{"formula": "TiSSe", "sg": "R3m", "case": "2D sheet, 5-layer", "xc": "DFT-LDA", "electron work function [eV]": 6.1}